At the r2SCAN+rVV10 level, C24H20N4 (space group I-42m) shows an electron density-of-states effective mass of 8.3 m0, an effective density of states at the conduction band edge at 300 K of 6e+20 cm^-3, a gap to the next-higher conduction band of 0.00 eV, a mh* of 28 m0, a density of states effective mass of holes of 17 m0 and a valence band effective density of states Nv at 300 K of 1.7e+21 cm^-3.

At the r2SCAN+U level, PbV2(P2O7)2 (space group P-1) shows an average Bader volume of Pb of 22.8 Å3, an average Bader volume of V of 7.9 Å3, an average Bader volume of P of 2.8 Å3 and an average Bader volume of O of 15.1 Å3.

At the r2SCAN+rVV10 level, ZnScInSe3 (space group P21/m) shows an electron effective mass along the b axis of 0.51 m0, an electron effective mass along a direction 2° from [10−1] of 0.62 m0 and an electron effective mass along a direction 19° from [101] of 2.2 m0.

At the DFT-HSE06 level, Ca3Cu2Zn2P4 (space group P-3m1) shows a calculated direct band gap of 1.13 eV and a calculated Eg (with SOC) of 0.64 eV.

At the DFT-r2SCAN level, Sc2Zr5Al (space group Amm2) shows a zz component of the Al electric-field-gradient tensor in its principal axis system of -0.54 ×10²¹ V/m², an asymmetry parameter η of the Al EFG tensor of 0.80, a magnitude of CQ(Al) of 1.90 MHz and a max. NQR freq. (Al) of 0.520 MHz.

According to r2SCAN+rVV10 shifted to the HSE06 gap, C36H26N8 (space group P-1) has a calculated energy difference ΔE (absorption onset minus band gap) of 0.26 eV, a direct-transition absorption onset at α = 10 × 10⁴ cm⁻¹ of 2.80 eV, a direct contribution to the absorption coefficient at 589 nm of 0.00 per μm and an ideal solar cell efficiency η (thickness L = 0.5 μm, direct absorption) of 6.6 %.

At the DFT-r2SCAN level, 155Gd Mössbauer spectroscopy of Gd3Ga5O12 garnet shows a δ(Gd) relative to the SmPd3 source of 0.53 mm/s, an e²qQ for Gd of -4.06 mm/s, a zz component of the Gd electric-field-gradient tensor in its principal axis system of -9.22 ×10²¹ V/m² and an asymmetry parameter η of the Gd EFG tensor of 0.68.

At the DFT-r2SCAN level, SrPd2 (space group P63/mmc) shows an imaginary part of the dielectric constant due to interband transitions at 3 eV of 12 and an imaginary part of the dielectric constant due to interband transitions at 5 eV of 5.3.

According to DFT-r2SCAN, KNaPtF6 (space group P312) has an average Bader volume of K of 20.5 Å3, an average Bader volume of Na of 8.3 Å3, an average Bader volume of Pt of 12.4 Å3 and an average Bader volume of F of 17.0 Å3.

At the DFT-r2SCAN level, Y2Pd3PtAl2 (space group P3m1) shows a color coordinate L* of 76, an a* value of 13, a b* value of 16 and a CIELAB chroma C* of 21.

At the r2SCAN+rVV10 level, Li2CdSnBr6 (space group R3) shows a calculated minimum direct band gap with spin-orbit coupling of 2.94 eV.

At the r2SCAN+U level, cubic BaFeO3 (space group Pm-3m) shows an elastic stiffness C11 of 246 GPa, an elastic stiffness C12 of 101 GPa and an elastic stiffness C44 of 114 GPa.